DFT results

BaLaFe2O6 (Fm-3m) by r2SCAN -> ρ 6.67 g/cc, formation energy ΔEcp relative to the most competing phases 53 meV atom⁻¹, cohesive energy (E_coh) 5.71 eV/atom, DOS at EF 0.15 per eV per atom
LaCo8Br (P-3) by r2SCAN -> ρ 6.99 g/cc, formation energy ΔEcp relative to the most competing phases 135 meV atom⁻¹, cohesive energy (E_coh) 4.51 eV/atom, DOS at EF 0.59 per eV per atom
ZnThB2O6 (P-4n2) by r2SCAN -> ρ 5.50 g/cc, formation energy ΔEcp relative to the most competing phases 57 meV atom⁻¹, cohesive energy (E_coh) 6.53 eV/atom
AlSr3O4F (I4/mcm) by r2SCAN -> ρ 4.87 g/cc, formation energy ΔEcp relative to the most competing phases -22 meV atom⁻¹, cohesive energy (E_coh) 5.71 eV/atom
BaSrB2O5 (I4/mcm) by r2SCAN -> ρ 4.76 g/cc, formation energy ΔEcp relative to the most competing phases 66 meV atom⁻¹, cohesive energy (E_coh) 6.32 eV/atom
barium zinc tungstate (Fm-3m) by r2SCAN -> ρ 7.67 g/cc, formation energy ΔEcp relative to the most competing phases -17 meV atom⁻¹, cohesive energy (E_coh) 5.76 eV/atom
Mn7NiSn (P3m1) by r2SCAN -> ρ 6.91 g/cc, formation energy ΔEcp relative to the most competing phases 35 meV atom⁻¹, cohesive energy (E_coh) 3.45 eV/atom, DOS at EF 0.51 per eV per atom
wurtzite lithium fluoride by r2SCAN -> ρ 2.19 g/cc, formation energy ΔEcp relative to the most competing phases 32 meV atom⁻¹, cohesive energy (E_coh) 4.37 eV/atom [measured: LiF (Fm-3m): cohesive energy 4.35 eV per atom (single crystal); LiF (cubic, Fm-3m): density 2.64 g/cm³ (298 K)]
Co3Al intermetallic (Fm-3m) by r2SCAN -> ρ 7.48 g/cc, formation energy ΔEcp relative to the most competing phases 42 meV atom⁻¹, cohesive energy (E_coh) 4.67 eV/atom, DOS at EF 0.71 per eV per atom
CsCl-type RhMn by r2SCAN -> ρ 9.38 g/cc, cohesive energy (E_coh) 4.75 eV/atom, DOS at EF 0.81 per eV per atom
cubic TcSrO3 by r2SCAN -> ρ 6.24 g/cc, formation energy ΔEcp relative to the most competing phases 10 meV atom⁻¹, cohesive energy (E_coh) 5.73 eV/atom
TiCo3 intermetallic (Fm-3m) by r2SCAN -> ρ 7.72 g/cc, formation energy ΔEcp relative to the most competing phases 55 meV atom⁻¹, cohesive energy (E_coh) 4.87 eV/atom, DOS at EF 1.16 per eV per atom
TiOsP (titanium osmium phosphide) (P-62m) by r2SCAN -> ρ 10.77 g/cc, formation energy ΔEcp relative to the most competing phases 19 meV atom⁻¹, cohesive energy (E_coh) 6.31 eV/atom, DOS at EF 0.80 per eV per atom
FeF3 (Fd-3m) by r2SCAN+U -> ρ 2.69 g/cc, formation energy ΔEcp relative to the most competing phases 31 meV atom⁻¹ [measured: FeF3 (R-3c): density 3.52 g/cm³ (293 K)]
B2 WTa by PBEsol -> ρ 18.35 g/cc, DOS at EF 0.74 per eV per atom
Zn2NiCo2Se5 (zinc nickel cobalt selenide) (P-4m2) by r2SCAN -> ρ 5.48 g/cc, formation energy ΔEcp relative to the most competing phases 38 meV atom⁻¹, cohesive energy (E_coh) 3.47 eV/atom, DOS at EF 0.21 per eV per atom
MnCr2Cl6 (manganese chromium chloride) (P42/mmc) by r2SCAN+U -> ρ 2.32 g/cc, formation energy ΔEcp relative to the most competing phases 173 meV atom⁻¹
BaAc2O4 (barium actinium oxide) (I-42d) by PBE -> ρ 8.65 g/cc, formation energy ΔEcp relative to the most competing phases 109 meV atom⁻¹, cohesive energy (E_coh) 6.08 eV/atom